DFT results

film of Al₀.₈Ta₀.₂O₁.₇ on Ge
functional: r2SCAN meta-GGA
remark: a learned potential made the glass; this method failed its lab check
gate insulator density ρ_ins: 4.182 g/cm^3
optical dielectric constant of the insulator: 2.951

Ba3SnP3 (P21/c)
functional: HSE06 with spin–orbit coupling
Seebeck coefficient at zero doping and T = 600 K: 404 μV K⁻¹

Be₄Te₃Se (P4̄m2), native Te interstitial
functional: HSE06 hybrid DFT
(0/2-) defect level above the top of the valence band: 2.12 eV
(0/2-) defect level below the bottom of the conduction band: 0.50 eV

Rb₂AuGaH₆ (Cm), 197Au Mössbauer spectrum
functional: r2SCAN meta-GGA
quadrupole splitting ΔEQ of Au: -10.69 mm/s
electric field gradient (EFG) Vzz at gold nuclei: -101 ×10²¹ V/m²
asymmetry parameter η of the Au EFG tensor: 0.02

Ca₂GaTaO₆ (P2₁/c), holes
functional: HSE06 with spin–orbit coupling
remark: The holes are so heavy that they may hop rather than move in bands, which the calculation assumes
absolute Seebeck coefficient S(T = 600 K) at doping level N = 1e+18 cm⁻³: 878 μV K⁻¹
absolute Seebeck coefficient S(T = 600 K) at doping level N = 1e+19 cm⁻³: 679 μV K⁻¹
absolute Seebeck coefficient S(T = 600 K) at doping level N = 1e+20 cm⁻³: 481 μV K⁻¹
absolute Seebeck coefficient S(T = 600 K) at doping level N = 1e+21 cm⁻³: 286 μV K⁻¹

NbFeIrPt (I4̄m2)
functional: r2SCAN with spin–orbit coupling
Nb orbital moment for magnetization along the c axis: 0.013 μ_B
Ir orbital moment for magnetization along the c axis: 0.027 μ_B
Pt orbital moment for magnetization along the c axis: 0.010 μ_B
orbital contribution to the Nb magnetic moment with spins oriented along the a axis: -0.010 μ_B
orbital contribution to the Fe magnetic moment with spins oriented along the a axis: 0.063 μ_B

Ca₂Ta₂O₇ (calcium pyrotantalate) (C2/m), W substitutional on Ta
functional: r2SCAN with HSE06 band edges
remark: further charges may be stable
(1+/0) defect level above the top of the valence band: 4.29 eV
(1+/0) defect level below the bottom of the conduction band: 1.96 eV
(0/1-) defect level above the top of the valence band: 5.28 eV
(0/1-) defect level below the bottom of the conduction band: 0.97 eV
(1-/2-) defect level above the top of the valence band: 5.76 eV
(1-/2-) defect level below the bottom of the conduction band: 0.49 eV

CeMgPd (P6̄2m)
functional: r2SCAN meta-GGA
perceptual lightness L*: 79
a*: 3
yellowness (b*): 8
CIELAB chroma C*: 9

Co₅NiPt₆ (Immm)
functional: r2SCAN with spin–orbit coupling
magnetocrystalline anisotropy constant: 1.94 MJ/m³
magnetocrystalline anisotropy (MCA): 0.32 meV per magnetic atom
anisotropy field Ba: 4.9 T
magnetic hardness parameter: 1.57
upper limit of the energy product: 197 kJ/m³

V₃MoRu₂ (P4/mmm)
functional: r2SCAN meta-GGA
Curie temp.: 151 K

UO3 (Pm-3m), Ta on U's site, in equilibrium with the phases into which the crystal would decompose
functional: r2SCAN with HSE06 band edges
remark: The perfect crystal gains by a distortion that a defect or a carrier set off in another calculation, so it is probably unstable at 0 K, and these numbers are for the undistorted form
midgap formation energy: 1.00 eV

Nb₂Au (Fmmm)
functional: r2SCAN meta-GGA
asymmetry parameter η of the Nb EFG tensor: 0.28
electric field gradient (EFG) Vzz at gold nuclei: -18.7 ×10²¹ V/m²
asymmetry parameter η of the Au EFG tensor: 0.67

Na₅Y₄Si₄O₁₆F (I4̄)
functional: r2SCAN meta-GGA
refractive index for light polarized perpendicular to the c axis: 1.718
index of refraction for c-polarized light: 1.732

KAlH₄P₄O₁₄ (P1̄), for T = 300 K
functional: r2SCAN+rVV10
lattice component of thermal conductivity (κl): 2.9 W/(m K)
isotopically pure lattice thermal conductivity: 2.9 W/(m K)
lattice thermal conductivity at a grain size of 100 nm: 2.4 W/(m K)
lattice contribution to the thermal diffusivity: 1.4 mm²/s
heat-capacity-weighted anharmonic linewidth (% of frequency): 2.1

Ba₂HgSbP (P2₁/m)
functional: r2SCAN+rVV10
electric field gradient (EFG) Vzz at mercury nuclei: 55.8 ×10²¹ V/m²
asymmetry parameter η of the Hg EFG tensor: 0.46
magnitude of e²qQ/h at the Hg site: 522 MHz
highest zero-field quadrupole resonance frequency of the Hg nuclei: 270 MHz

Sc2MnRu3 (P63/mmc)
functional: r2SCAN with spin–orbit coupling
orbital contribution to the Mn magnetic moment with spins oriented along the a axis: 0.031 μ_B
Sc orbital moment for magnetization along [120]: -0.006 μ_B
Mn orbital moment for magnetization along [120]: 0.029 μ_B

V₂FeCoIr₂Al₂ (P4̄m2)
functional: r2SCAN with spin–orbit coupling
V orbital moment for magnetization along the c axis: -0.014 μ_B
Fe orbital moment for magnetization along the c axis: 0.035 μ_B
Co orbital moment for magnetization along the c axis: 0.025 μ_B
orbital contribution to the Fe magnetic moment with spins oriented along the a axis: 0.023 μ_B
orbital contribution to the Co magnetic moment with spins oriented along the a axis: 0.026 μ_B

Ba₅Si₂As (I4/mcm)
functional: r2SCAN meta-GGA
formation energy from the elements: -0.72 eV atom⁻¹

orthorhombic dibarium silicate, Ni substitutional on Si, defect formation energy minimized over growth conditions
functional: r2SCAN with HSE06 band edges
midgap formation energy: -0.18 eV

RbZn₂(BO₃)Cl₂ (R32), for T = 300 K
functional: r2SCAN meta-GGA
phonon thermal conductivity in the a direction inside one 100 nm grain: 1.4 W/(m K)
phonon thermal conductivity in the b direction inside one 100 nm grain: 1.4 W/(m K)
lattice contribution to the thermal conductivity along c within one grain of size 100 nm: 0.69 W/(m K)

CuS2Cl (P21/c)
functional: r2SCAN+rVV10 shifted to the HSE06 gap
α at 589 nm (direct transitions only): 9.3 per μm

RaAu₂O₄ (I4₁/a), 197Au Mössbauer spectrum
functional: r2SCAN meta-GGA
quadrupole splitting ΔEQ of Au: 1.45 mm/s
electric field gradient (EFG) Vzz at gold nuclei: 13.5 ×10²¹ V/m²
asymmetry parameter η of the Au EFG tensor: 0.32

BaLa2Ru (R3m)
functional: r2SCAN meta-GGA
average partial charge on barium by Bader partitioning: 0.19 e
average partial charge on lanthanum by Bader partitioning: 0.86 e
average partial charge on ruthenium by Bader partitioning: -1.91 e

CaSb4Te7 (P-3m1), holes
functional: HSE06 with spin–orbit coupling
peak relaxation-time-normalized power factor at 300 K: 4.5 ×10¹⁰ W/(m K² s)
peak relaxation-time-normalized power factor at 600 K: 11 ×10¹⁰ W/(m K² s)
peak relaxation-time-normalized power factor at 900 K: 16 ×10¹⁰ W/(m K² s)

Rb₃Ce₃USe₈ (R3̄m)
functional: r2SCAN+rVV10
net spin moment: 0.33 Bohr magnetons per atom

Y₅Ni₂As (I4/mcm)
functional: r2SCAN meta-GGA
number of electrons outside the atoms per formula unit: 0.14

alpha-lithium iridate
functional: HSEsol
remark: in its own antiferromagnetic order
net spin moment: 0.00 Bohr magnetons per atom

Zr₂Mo₃Co (P6₃/mmc)
functional: r2SCAN with spin–orbit coupling
magnetocrystalline anisotropy constant: 0.15 MJ/m³
magnetocrystalline anisotropy (MCA): 0.095 meV per magnetic atom

Ba3ZnON2 (P4/mmm), La on Ba's site, site 2h at 0.5 0.5 0.28, in the growth that favours it most
functional: r2SCAN with HSE06 band edges
remark: further charges may be stable
midgap formation energy: -0.16 eV

C₂₄H₂₄MnN₆O₄ (P1̄)
functional: r2SCAN with spin–orbit coupling
magnetocrystalline anisotropy constant: 0.0070 MJ/m³
magnetocrystalline anisotropy (MCA): 0.023 meV per magnetic atom

SrBi₂O₄ (C2/m), Ni substitutional on Bi, Wyckoff position 4i (0.42, 0, 0.73), at the chemical potential limit that most favours the defect
functional: r2SCAN+rVV10 with HSE06 band edges
remark: further charges may be stable
defect formation energy at the valence band maximum (q = +3): 0.78 eV
defect formation energy at the valence band maximum (q = +1): 0.38 eV

CdIn₄P₄Se (R3m), Gd substitutional on Cd
functional: r2SCAN+rVV10 with HSE06 band edges
remark: 4f levels left out
(1+/0) defect level above the top of the valence band: 1.24 eV
(1+/0) defect level below the bottom of the conduction band: 0.01 eV